First-principles data

Task: estimate the r2SCAN+rVV10//rev-vdW-DF2 result for SiH4 adsorbed on the Ru (10-11) facet (remark: the same calculation in rev-vdW-DF2 missed its lab check on binding energies; some starts fell apart, so it may be short-lived).
Answer: harmonic Gibbs free energy of adsorption at 10 Pa and 200 °C -1.59 eV, harmonic Gibbs free energy of adsorption at 10 Pa and 300 °C -1.39 eV and harmonic Gibbs free energy of adsorption at 10 Pa and 400 °C -1.18 eV

Task: estimate the r2SCAN+rVV10 result for Al0.83Sc0.17N in the flat-layer P6_3/mmc-type hexagonal structure (planarity imposed), 4.17% of cation sites occupied by Lu (stress-free, Al38Sc8Lu2N48 SQS supercell, one configuration) (remark: not checked against measurements).
Answer: ΔE vs. wurtzite (B4) 149.5 meV per formula unit

Q: What does r2SCAN with semicore states give for an In atom (bonded to 5 O at 2.02 to 2.28 Å) in amorphous indium gallium zinc oxide with an atomic ratio of In:Ga:Zn = 10:1:1 (defect-free, melt-quenched sample 3) (remark: such values missed their lab check, which had only other elements; a learned potential made the glass)?
A: The ¹¹⁵In quadrupolar coupling constant C_Q is -379 MHz.

Q: What does binary-encounter-Bethe (BEB) theory on Hartree-Fock orbitals with an ωB97M-V threshold give for gaseous MoCpCl(CO)2 (name: dicarbonylchloro(cyclopentadienyl)molybdenum) (remark: not checked against measurements; Hartree-Fock's electronic state may differ from DFT's; a ground state's spin is unsure)?
A: The k_iz (Maxwellian, T_e = 2 eV) is 9.2e-16 m³/s, the k_iz (Maxwellian, T_e = 3 eV) is 5.8e-15 m³/s, the k_iz (Maxwellian, T_e = 5 eV) is 3.2e-14 m³/s and the k_iz (Maxwellian, T_e = 10 eV) is 1.6e-13 m³/s.

Q: What does DD-PBE0 on HSE06 geometries give for the vacancy-vacancy pair (V_O–V_O) in monoclinic ZrO2 (charge -1, spin 1/2, on the O site with 4 Zr at a mean 2.21 Å and the O site with 4 Zr at a mean 2.21 Å, about Ci symmetry, nucleus: Zr with 6 O at 2.05 to 2.26 Å, 3.46 Å from the atom with the most spin, mean of 2 alike) (remark: not checked against measurements)?
A: The C_Q(⁹¹Zr) is -37.5 MHz.

Q: What does a mean-field microkinetic model on optB88-vdW//rev-vdW-DF2 (worse than guessing on published processes) give for thermal ALD of Rh on Rh(111) from Rh(acac)(CO)2, then CH3CH2I, then H2 (doses: 10 Pa for 2 s then 100 Pa for 10 s then 100 Pa for 10 s, with 5 s purges, acac: acetylacetonate) (remark: this model missed its lab check; the model has no sink for the precursor's carbon, so any that stays limits growth; saturation is unsure, as dense layers rebuild the surface; self-limited growth)?
A: The net growth per cycle (GPC) of Rh at 200 °C is 5.5 atoms/nm².

Q: What does r2SCAN give for platinum on the silicon site (Pt_Si) in low quartz (SiO2) (total magnetic moment 1 μB for q = -3 and 0 μB for q = -4) (remark: one charge is never the lowest (negative U); an unsure charge correction; such values missed their lab check)?
A: The emission linewidth at 0 K for hole capture by the -4 charge state is 0.55 eV.

Task: estimate the r2SCAN ΔSCF on r2SCAN+rVV10 geometries result for a C atom (in C5H5; bonded to H and 2 C, and to Ir of the surface; one of 5 alike) of the adsorbed product of the step RuCp2 → Ru(C5H5)* + C5H5* on Ir(111) surface with a 1/4 ML (2×2) oxygen overlayer in fcc hollow sites (coverage 0.98 × 10¹⁴ cm⁻²) (remark: not checked against measurements; the product may have lower forms).
Answer: C 1s CLS (reference: C bonded to H, 2 C and Ru in RuCp2 gas, adsorbate-free surface WF added) -0.29 eV, initial-state part of the C 1s shift (relative to C bonded to H, 2 C and Ru in gaseous RuCp2, after adding the adsorbate-free surface's work function) 2.18 eV and final-state (screening) part of the C 1s shift (relative to C bonded to H, 2 C and Ru in gaseous RuCp2, after adding the adsorbate-free surface's work function) -2.47 eV

Q: What does PBE0-D3(BJ)/SMD//B3LYP-D4 with 12 explicit outer waters give for the reaction of aqueous Cu(NO3)(H2O)3 with NO3⁻ to form Cu(NO3)2(H2O)2⁻ and H2O (ligand, in any protonation state: nitrate) (remark: the same calculation in ωB97M-V/SMD missed its lab check; the method's mean absolute error on like measurements is 2.2 log units)?
A: The log₁₀ K_bind (25 °C) is 0.6.

Task: estimate the transition-state theory on optB88-vdW//r2SCAN+rVV10 result for the reaction MoO2Cl2 → MoO2Cl* + Cl* at a full inhibitor layer of 1,2,4-triazole (bound by triazole → C2H2N3* + ½ H2; 5.6 per nm²), less one molecule per cell, on pristine TiN(100) (lateral cell area 1.78 nm², under 10 Pa of gas) (remark: not checked against measurements; its electronic state is in doubt; with estimated vibrations).
Answer: log10 of the surface reaction rate constant relative to the adsorbed state, k in s⁻¹, T = 400 °C 9.2

Task: estimate the ωB97M-V//ωB97X-D3(BJ) result for the gas-phase reaction between WCl6 and CH3 yielding WCl5 and CH3Cl by abstraction.
Answer: Eckart tunneling correction factor for the highest transition state at 100 °C 1, Eckart tunneling correction factor for the highest transition state at 200 °C 1, Eckart tunneling correction factor for the highest transition state at 300 °C 1 and Eckart tunneling correction factor for the highest transition state at 400 °C 1

Task: estimate the PBE0-D3(BJ)//ωB97X-D3(BJ) result for the gas-phase dissociative ionization e⁻ + MoCp2(NH2)2 → MoCp2(NH2)⁺ + NH2 + 2 e⁻ (remark: not checked against measurements).
Answer: thermochemical threshold at 0 K 7.16 eV

Q: What does binary-encounter-Bethe (BEB) theory on Hartree-Fock orbitals with an ωB97M-V threshold give for gaseous TaF2 (name: tantalum difluoride) (remark: not checked against measurements; Hartree-Fock's electronic state may differ from DFT's; a ground state's spin is unsure)?
A: The k_iz (Maxwellian, T_e = 2 eV) is 3.5e-16 m³/s, the k_iz (Maxwellian, T_e = 3 eV) is 2.1e-15 m³/s, the k_iz (Maxwellian, T_e = 5 eV) is 1.1e-14 m³/s and the k_iz (Maxwellian, T_e = 10 eV) is 4.7e-14 m³/s.

Task: estimate the ωB97M-V//PBE0-D3(BJ) result for the gas-phase reaction In(SiH3)Cl2 → InCl2 + SiH3 (remark: not checked against measurements).
Answer: bond dissociation enthalpy at 298 K 262.4 kJ mol⁻¹, ΔG_r at 298 K and 1 bar 215 kJ mol⁻¹, ΔG_r at 500 K and 1 bar 181 kJ mol⁻¹ and ΔG_r at 700 K and 1 bar 147 kJ mol⁻¹

Q: What does RPBE//rev-vdW-DF2 give for splitting of CH3CH(CH3)NCHCO* into co-products CH3CH(CH3)NCH* and CO* on the (111) face of nickel?
A: The activation energy (E_a) relative to the adsorbed reactant state is 0.37 eV.

Q: What does rev-vdW-DF2 give for an ordered monolayer of the phosphonic acid C12H11O3P (R-PO(OH)2 → RPO3H* + H*, R = biphenyl-4-yl, H* on a surface anion) on bare monoclinic HfO2(001) (3.79 molecules per nm², 2 per cell) (remark: this kind of calculation missed its lab check; includes a rearrangement of the surface)?
A: The molecular layer thickness, taken as the vertical distance from the uncoated surface's top atom to the layer's top atom, H not counted is 8.9 Å.

Task: estimate the r2SCAN ΔSCF result for a metal with a share of the trapped electrons at interstitial H (charge -1; with two electrons trapped on metals) in amorphous In-Ga oxide (In:Ga = 1:2) (remark: not checked against measurements; a learned potential made the glass; some sites may ionize in a larger cell; most sites include a lasting rearrangement of the glass; most sites are probably less stable than at charge +1).
Answer: In 3d binding energy shift scatter (1σ, 12 sites where the selected atom is In) 0.38 eV

Q: What does r2SCAN on HSE06 geometries give for the zinc-fluorine pair (Zn_Si–F_i) in Si (charge 0, spin 1/2, about Cs symmetry, nucleus: Si with 4 Si at 2.36 Å, 3.7 Å from the atom with the most spin, mean of 2 alike)?
A: The spin density integrated over the atom's Voronoi cell is 0.026 electrons.

Task: estimate the PBEsol result for Zr-doped o-HfO2 (Pca2₁) at 25% of the cation sites, with the dopants layered in successive adjacent cation planes perpendicular to b (unstrained Hf24Zr8O64 supercell).
Answer: orientationally averaged static dielectric constant, clamped cell 23.2, static k value along the long a-axis at fixed strain 20.6, b-axis static k value at fixed strain 25.7 and ε_c at fixed strain (static, polar axis) 23.4

Task: estimate the rev-vdW-DF2 result for I2 on Ni/Si-terminated NiSi(111) (remark: some starts fell apart, so it may be short-lived).
Answer: shortest interfacial I–Si bond, adsorbate I to surface Si 2.78 Å, shortest interfacial I–Ni bond, adsorbate I to surface Ni 2.85 Å and I–I bond distance in the adsorbate 2.95 Å

Task: estimate the PBEsol on r2SCAN geometries result for La_Hf at the (0001) I2 stacking fault in Hf (P6_3/mmc) (remark: not checked against measurements).
Answer: ΔE_seg (site adjacent to the fault plane, nearest position, negative = segregation favored) -0.349 eV

Q: What does HSE06 give for V_O near the a-HfO2/a-InGa3Zn2O8 interface (5.0 Å from interface 2 in a-InGa3Zn2O8, coordinated by 2 Ga and 1 In) (remark: one site in one model; one charge is only metastable; the glass itself may hold the carrier; a nearby site is lower; a lower state of another sort isn't counted; includes a wider rearrangement of the stack; not converged with the cell's size; a lower structure may be missing; this method missed its lab check)?
A: The +2/0 trap level above the valence band edge of amorphous InGa3Zn2O8 is 3.13 eV, the E_CBM(a-InGa3Zn2O8) − ε(+2/0) is -0.27 eV, the +2/0 trap level above the valence band edge of amorphous HfO2 is 2.91 eV and the E_CBM(a-HfO2) − ε(+2/0) is 2.64 eV.

Q: What does rev-vdW-DF2 give for Mo(HN(CH3)2)(NH2)* → Mo(NH2)* + HN(CH3)2* on the Mo/N-terminated β-Mo2N(001) surface?
A: The Mo-N bond length in the transition state (breaking bond) is 2.79 Å, the absolute value of the transition-state imaginary frequency, frozen slab is 113 cm^-1, the q_Bader(ads) at the TS is -0.11 e and the zero-point energy correction to the forward activation energy is -0.06 eV.

Task: estimate the rev-vdW-DF2//r2SCAN+rVV10 result for SiH2I2 adsorbed on Si0.5Ge0.5(100)-(2×1), with one H on each dimer atom (coverage 0.82 per nm², intact) (remark: not checked against measurements; one random arrangement of the alloy).
Answer: binding energy to the surface (negative if bound) -0.38 eV

Task: estimate the ωB97X-D3(BJ) result for gaseous WCl3Br (name: bromotrichlorotungsten).
Answer: ZPE correction 0.121 eV, harmonic wavenumber of the lowest-frequency vibration 69 cm^-1 and highest normal-mode frequency (harmonic) 423 cm^-1

Task: estimate the r2SCAN-D4//ωB97X-D3(BJ) result for the dissociative attachment process e + RuHF3 → F⁻ + RuHF2 in the gas phase (remark: not checked against measurements; a ground state's spin is unsure).
Answer: thermochemical threshold at 0 K 0.01 eV

Task: estimate the r2SCAN result for an unsupported 0.21-nm-thick nanosheet with (111) faces, made of Cu (Fm-3m) (1 atom thick, at 300 K, current in the [10-1] direction) (remark: not checked against measurements).
Answer: ballistic conductance normalised to width 3.58 G₀/nm, ballistic conductance per unit cross-sectional area 1.34 ×10¹⁵ S/m², ballistic conductance per unit area normalised by its bulk value 1.14 and conductivity normalised by its bulk value at the same constant τ 1.28

Task: estimate the scalar-relativistic r2SCAN result for the isolated neutral Y–Re diatomic system (most stable electronic state found within the spin-unrestricted approach).
Answer: net unpaired electron count at an internuclear distance of 0.35 Å 2, net unpaired electron count at an internuclear distance of 0.4 Å 2, net unpaired electron count at an internuclear distance of 0.45 Å 0.00, net unpaired electron count at an internuclear distance of 0.5 Å 0.00, net unpaired electron count at an internuclear distance of 0.6 Å 0.00 and net unpaired electron count at an internuclear distance of 0.7 Å 0.00

Task: estimate the HSE06 result for an indium vacancy (V_In) in InP (charge -1, spin 1, about C2v symmetry, nucleus: In with 4 P at 2.56 Å, 4.8 Å from the atom with the most spin, mean of 6 alike) (remark: a lower, rearranged state exists; the ground state is unsure).
Answer: spin density integrated over the atom's Voronoi cell -0.001 electrons, integrated s spin density inside the atomic PAW sphere -0.001 electrons, spin-up minus spin-down p occupation in the atom's PAW sphere -0.002 electrons and d-projected spin magnetization within the atom's PAW sphere 0.001 electrons

Task: estimate the a collision-limit estimate on CCSD(T)//PBE0-D3(BJ) result for the gas-phase reaction TiCpCl3 → TiCpCl2 + Cl (remark: not checked against measurements).
Answer: common logarithm of an upper bound on the high-pressure-limit rate constant in s⁻¹ at 200 °C -20.8, common logarithm of an upper bound on the high-pressure-limit rate constant in s⁻¹ at 300 °C -14.0 and common logarithm of an upper bound on the high-pressure-limit rate constant in s⁻¹ at 400 °C -9.2

Task: estimate the HSE06 result for silicon on the hafnium site (Si_Hf) in HfZrO4 (Pc) (polar orthorhombic phase, Hf and Zr in alternate (001) planes, charge -1, spin 1/2, about C1 symmetry, nucleus: O with 1 Si at 1.70 Å, 1 Hf at 2.11 Å and 1 Zr at 2.26 Å, 1.7 Å from the atom with the most spin).
Answer: spin-up minus spin-down p occupation in the atom's PAW sphere 0.033 electrons

Task: estimate the RPBE on rescaled PBEsol geometries result for an unsupported 1.22-nm-thick nanosheet with (111) faces, made of CoAl (Pm-3m) (15 atomic layers, Al-terminated on both sides, T = 300 K, transport along [10-1]) (remark: not checked against measurements).
Answer: ballistic conductance normalised to width 7.98 G₀/nm, ballistic conductance per unit cross-sectional area 0.497 ×10¹⁵ S/m², ballistic conductance per unit area normalised by its bulk value 1.19 and conductivity normalised by its bulk value at the same constant τ 0.969